## amorphous SiC:H with a hydrogen content of 42 at.% (simulation cell Si40C44H60), one He atom, transition-state structure in one cell's limiting constriction, whose centre lies 1.83 Å from the nearest atom of the undistorted network, shortest contact 1.92 Å from guest He to host H
r²SCAN+rVV10 results
remark: the glass is a bond-switching model
Bader charge of He: -0.03 e
largest displacement of an atom of the glass: 0.20 Å
strain energy of the glass: 0.06 eV

## a-SiOC (9 at.% C, H-free, Si42C10O64 supercell), one He atom, transition state at the bottleneck of one cell, in a ring of 10 Si, 1 C and 9 O atoms, centered 2.34 Å from the nearest atom of the unperturbed glass, shortest contact He–O 2.38 Å
r²SCAN+rVV10 results
remark: the glass is a bond-switching model
Bader charge of He: -0.01 e
largest displacement of an atom of the glass: 0.05 Å
strain energy of the glass: 0.01 eV

## amorphous sp²-BN, one He atom, at the top of the barrier for crossing a ring of 7 B and 7 N at one periodic cell's bottleneck, centred 1.7 Å from the nearest atom of the undisturbed structure, closest gas–glass contact He–N 2.19 Å
r²SCAN+rVV10 results
remark: the glass is a bond-switching model
Bader charge of He: -0.04 e
largest displacement of an atom of the glass: 0.50 Å
strain energy of the glass: 0.45 eV

## low-density amorphous SiO2 network, one He atom, transition-state structure in one cell's limiting constriction, whose centre lies 2.83 Å from the nearest atom of the undistorted network, shortest contact 2.85 Å from guest He to host O
r²SCAN+rVV10 results
remark: the glass is a bond-switching model; what the saddle joins is unconfirmed
Bader charge of He: -0.01 e
largest displacement of an atom of the glass: 0.02 Å
strain energy of the glass: 0.00 eV

## Si27C18O45H54 model of organosilicate glass (SiCOH) with a methyl-to-silicon ratio of 2:3, one He atom, at rest in the lowest-energy site of one cell, centered 2.83 Å from the nearest atom of the pristine glass, shortest contact He–H 2.83 Å
r²SCAN+rVV10 results
remark: the glass is a bond-switching model
Bader charge of He: -0.01 e
largest displacement of an atom of the glass: 0.03 Å
strain energy of the glass: 0.00 eV

## amorphous HfAl2O5, one He atom, at one cell's lowest site, centred 2.37 Å from the nearest atom of the undisturbed glass, closest contact He to O 2.41 Å, at rest
r²SCAN+rVV10 results
remark: a learned potential made the glass
Bader charge of He: -0.04 e
largest displacement of an atom of the glass: 0.07 Å
strain energy of the glass: 0.02 eV

## a-SiN:H with 20 at.% H (Si44N62H26 model), one He atom, at rest in the lowest-energy site of one cell, centered 2.69 Å from the nearest atom of the pristine glass, shortest contact He–H 2.69 Å
r²SCAN+rVV10 results
remark: the glass is a bond-switching model
Bader charge of He: -0.01 e
largest displacement of an atom of the glass: 0.00 Å
strain energy of the glass: 0.00 eV

## Nb2O5 in non-crystalline form, one He atom, at rest in the lowest-energy site of one cell, centered 2.65 Å from the nearest atom of the pristine glass, shortest contact He–O 2.68 Å
r²SCAN+rVV10 results
remark: a learned potential made the glass
Bader charge of He: -0.02 e
largest displacement of an atom of the glass: 0.03 Å
strain energy of the glass: 0.01 eV

## amorphous ZrSiO4, one He atom, at one cell's lowest site, centred 2.86 Å from the nearest atom of the undisturbed glass, closest contact He to O 2.87 Å, at rest
r²SCAN+rVV10 results
remark: a learned potential made the glass
Bader charge of He: -0.01 e
largest displacement of an atom of the glass: 0.01 Å
strain energy of the glass: 0.00 eV

## borophosphosilicate glass (Si28B6P4O75, B:P:Si = 3:2:14), one He atom, migration saddle point at a single cell's bottleneck, within a ring of 5 Si, 1 B, 1 P and 7 O, nearest atom of the unperturbed glass 2.16 Å from the center, He–O the shortest contact at 2.31 Å
r²SCAN+rVV10 results
remark: the glass is a bond-switching model
Bader charge of He: -0.02 e
largest displacement of an atom of the glass: 0.17 Å
strain energy of the glass: 0.04 eV

## GeS2 in non-crystalline form, one He atom, at the top of the barrier for crossing a ring of 9 Ge and 9 S at one periodic cell's bottleneck, centred 2.38 Å from the nearest atom of the undisturbed structure, closest gas–glass contact He–S 2.76 Å
r²SCAN+rVV10 results
remark: a learned potential made the glass
Bader charge of He: -0.03 e
largest displacement of an atom of the glass: 0.39 Å
strain energy of the glass: 0.11 eV